* YZnAl in P63/mmc, -3.6% biaxial strain in the (0001) plane, other dimensions held: DFT-PBEsol strain energy Es 39.21 meV per atom, average in-plane normal stress (+ tensile, − compressive) -9.187 GPa
* Ca3V2O8 in C2/m, -2.25% uniaxial strain along [010], other dimensions held: PET-OMat-S (machine-learned potential) strain energy Es 3.088 meV per atom, tension-positive uniaxial stress -3.230 GPa
* NaHCl2 in Pnnm, +4.5% uniaxial strain along [010]: vdW-DF-cx strain energy Es 2.557 meV per atom, tension-positive uniaxial stress 0.886 GPa
* Y3TaO7 in Cmcm, -3% biaxial strain in the (010) plane, other dimensions held: PET-OMat-S (machine-learned potential) strain energy Es 30.26 meV per atom, average in-plane normal stress (+ tensile, − compressive) -12.86 GPa
* face-centered cubic Ni, +1% biaxial strain in the (110) plane: SevenNet-0 (machine-learned potential) strain energy Es 2.520 meV per atom, average in-plane normal stress (+ tensile, − compressive) 3.727 GPa
* ordered Ti0.5Zr0.5O2 in C2/m, +1.5% uniaxial strain along [001]: PET-OMat-S (machine-learned potential) strain energy Es 1.464 meV per atom, tension-positive uniaxial stress 2.272 GPa
* Co2Cu5Al in R-3m, +1.5% uniaxial strain along [0001], other dimensions held: EAM (force field) strain energy Es 1.727 meV per atom, tension-positive uniaxial stress 2.984 GPa
* Ba5SnS6 in C2/m, +1.5% biaxial strain in the (100) plane: DFT-r2SCAN strain energy Es 2.868 meV per atom, average in-plane normal stress (+ tensile, − compressive) 1.021 GPa